[LAK] rhombohedral V2TiB6 (R-3m, #166): density of states N(E) averaged over approximately EF ± 0.4 eV = 0.322 states/eV per atom
[PBE] Cu3Au-type ZnPt3: density of states N(E) averaged over approximately EF ± 0.4 eV = 0.800 states/eV per atom